r²SCAN predicts that CuVS2 (P63/mmc) (remark: With all its spins parallel, the crystal lies 31 meV per spin above this order in r2SCAN, which is far less than in the model. So its spins don't follow the model, and none of these values can be relied on) has a Neel temperature of 123 K, a mean field temperature of 425 K, a Curie Weiss temperature of -1480 K, a magnon bandwidth of 535 meV and a fastest magnon speed of 240 km/s. r²SCAN gives Ce5Li5Si4N12 (P-4b2, no. 117) a calculated least direct gap of 0.39 eV. r2SCAN+rVV10 gives NbOBr2 (C2, no. 5) a nearest neighbours (Nb–O) of 1.82 Å and a nearest neighbours (Nb–Br) of 2.58 Å. r2SCAN shifted to the HSE06 gap predicts that K2RbH3 (Immm, no. 71) has a refractive index at long wavelengths of 1.59, an electronic permittivity of 2.52, a refractive index at 589 nm of 1.63, a birefringence at long wavelengths of 0.001, a birefringence at 589 nm of 0.001 and a Abbe number of 18.